Simulation summary

amorphous In-Zn mixed oxide with a molar In-to-Zn ratio of 1:1, Zn atom (with a share of the trapped electrons; neighbours O at 1.97, 2.03 and 2.11 Å; nearest metal In at 2.73 Å; 2.41 Å from the defect) at interstitial H (charge -1; as a hydroxyl; nearest metals Zn at 2.4 Å, Zn at 2.5 Å, In at 2.5 Å, In at 2.6 Å and In at 2.7 Å)
functional: r²SCAN
remark: such values missed their lab check; a learned potential made the glass; it may ionize in a larger cell; metals trap two of the electrons, and in HSE06 such forms are almost never as stable as charge +1; includes a lasting rearrangement of the glass
quadrupole coupling C_Q of ⁶⁷Zn: 10.3 MHz
field-gradient asymmetry η: 0.54

a-InGaZnO4, Zn atom (neighbours O at 2.03, 2.04, 2.07 and 2.22 Å; H at 1.71 Å; nearest metal Zn at 3.08 Å; 1.71 Å from the defect) at interstitial H (charge -1; as H on metal; nearest metals Zn at 1.7 Å, In at 1.9 Å, Zn at 2.6 Å, Zn at 3.4 Å and Ga at 3.4 Å)
functional: r²SCAN
remark: such values missed their lab check; a learned potential made the glass; usually not the lowest form at this charge
quadrupole coupling C_Q of ⁶⁷Zn: 9.5 MHz
field-gradient asymmetry η: 0.58

a-InGaZnO (In:Ga:Zn = 1:3:6), Zn atom (bonded to 3 O; to 4 O without the defect; 1.43 Å from the defect) at an O vacancy (charge 0; the missing O was bonded to 1 Ga and 3 Zn; nearest metals Zn at 1.4 Å, Zn at 1.6 Å, Zn at 2.0 Å, Ga at 2.5 Å and Zn at 2.9 Å)
functional: r²SCAN
remark: such values missed their lab check; a learned potential made the glass
quadrupole coupling C_Q of ⁶⁷Zn: 16.6 MHz
field-gradient asymmetry η: 0.83

amorphous In-Zn mixed oxide with a molar In-to-Zn ratio of 1:3, Zn atom (bonded to 3 O; 3.03 Å from the defect) at interstitial H (charge +1; as a hydroxyl; nearest metals Zn at 2.3 Å, In at 2.5 Å, Zn at 2.7 Å, Zn at 2.7 Å and Zn at 2.8 Å)
functional: r²SCAN
remark: such values missed their lab check; a learned potential made the glass; includes a lasting rearrangement of the glass
quadrupole coupling C_Q of ⁶⁷Zn: 50.6 MHz
field-gradient asymmetry η: 0.28

amorphous In-Ga-Zn oxide (In:Ga:Zn = 3:1:2), Zn atom (bonded to 4 O at 1.91 to 2.09 Å), defect-free, quenched sample 7
functional: r2SCAN with semicore states
remark: such values missed their lab check; a learned potential made the glass; the sign means little, as η is near 1
quadrupole coupling C_Q of ⁶⁷Zn: 23.4 MHz

amorphous In-Zn oxide (In:Zn = 1:5), Zn atom (bonded to 4 O at 1.84 to 2.11 Å), defect-free, quenched sample 2
functional: HSE06 on r2SCAN geometries
remark: such values missed their lab check; a learned potential made the glass; the sign means little, as η is near 1
quadrupole coupling C_Q of ⁶⁷Zn: -33.0 MHz

amorphous In-Ga-Zn oxide (In:Ga:Zn = 1:1:4), Zn atom (bonded to 5 O at 2.00 to 2.41 Å), defect-free, quenched sample 3
functional: r²SCAN
remark: such values missed their lab check; a learned potential made the glass
quadrupole coupling C_Q of ⁶⁷Zn: 17.7 MHz
field-gradient asymmetry η: 0.42

a-InGaZnO (In:Ga:Zn = 5:1:3), Zn atom (bonded to 4 O at 1.93 to 2.09 Å), melt-quench model no. 2, without defects
functional: r²SCAN
remark: such values missed their lab check; a learned potential made the glass
quadrupole coupling C_Q of ⁶⁷Zn: 23.7 MHz
field-gradient asymmetry η: 0.52

amorphous Ga-Zn mixed oxide with a molar Ga-to-Zn ratio of 1:2, Zn atom (bonded to 4 O at 1.91 to 2.10 Å), melt-quench model no. 2, without defects
functional: r2SCAN with semicore states
remark: such values missed their lab check; a learned potential made the glass; the sign means little, as η is near 1
quadrupole coupling C_Q of ⁶⁷Zn: 22.8 MHz

amorphous In-Ga-Zn oxide (In:Ga:Zn = 2:1:2), Zn atom (bonded to 4 O at 1.91 to 2.07 Å), defect-free, quenched sample 1
functional: r2SCAN with semicore states
remark: such values missed their lab check; a learned potential made the glass
quadrupole coupling C_Q of ⁶⁷Zn: 21.3 MHz

a-InGaZnO (In:Ga:Zn = 1:3:2), Zn atom (bonded to 4 O; 3.66 Å from the defect) at an O vacancy (charge 0; the missing O was bonded to 2 In, 1 Ga and 1 Zn; nearest metals In at 1.8 Å, In at 1.9 Å, Ga at 2.2 Å, Zn at 2.5 Å and Ga at 3.6 Å)
functional: HSE06 on r2SCAN geometries
remark: such values missed their lab check; a learned potential made the glass
quadrupole coupling C_Q of ⁶⁷Zn: 23.1 MHz

amorphous Ga-Zn mixed oxide with a molar Ga-to-Zn ratio of 1:5, Zn atom (bonded to 4 O; 3.36 Å from the defect) at interstitial H (charge -1; as H on metal; nearest metals Zn at 1.6 Å, Zn at 1.8 Å, Zn at 1.9 Å, Zn at 3.3 Å and Zn at 3.4 Å)
functional: HSE06 on r2SCAN geometries
remark: such values missed their lab check; a learned potential made the glass; usually not the lowest form at this charge
quadrupole coupling C_Q of ⁶⁷Zn: -7.7 MHz